Computed values

DSH predicts that Cl3Y [Pmmn] has a calculated direct band gap of 6.896 eV and a median of the optical transition energies of 12.43 eV.
r²SCANh gives CdMgS4Zn2 [I-42m] ((001) in-plane biaxial strain of +2.25%, no out-of-plane cell relaxation) a calculated direct band gap of 3.006 eV.
hybrid DFT (HSE06) predicts that AuF6Ta [P4_2/mcm] (same cell size and shape as AgTaF6) has a calculated direct band gap of 3.708 eV, a shear modulus (VRH average) of 2.92 GPa, a VRH Young's modulus of 8.53 GPa, a C11 of 44.45 GPa, a C12 of 31.88 GPa and a C13 of 27.17 GPa.
DFT (r2SCAN) predicts that In2SSe2 [Immm] has a calculated direct band gap of 0.557 eV.
evGW0@r²SCAN gives CSe2 [P4_2/mnm] a calculated direct band gap of 4.627 eV.
r²SCAN+rVV10 gives hexagonal NiO3Sr (ε_[1-100] = -3%, uniaxial) a calculated direct band gap of 1.798 eV.
rev-vdW-DF2 predicts that TiZr2S5Se [Cm] has a calculated direct band gap of 0.511 eV.
hybrid DFT (HSE06) predicts that BiCa3Na3Sb2 [P-62m] has a calculated direct band gap of 1.161 eV and a directionally averaged hole effective mass (harmonic mean) of 0.282 m₀.
HSE06+D3 gives C16H11ITe [P1] a calculated direct band gap of 1.630 eV.
hybrid DFT (HSE06) predicts that As6Ga7Sb [R3m] has a calculated direct band gap of 0.470 eV.
DFT (LDA) predicts that Cs4TaV3N8 [P-4m2] (on the lattice of Cs4TaNb3N8) has a calculated direct band gap of 0.565 eV.
DFT (PBEsol) predicts that Cd3MgS2Se2 [R3m] (remark: doubtful: the gap is so narrow that the bands may be crossed or inverted) has a calculated direct band gap of 0.346 eV.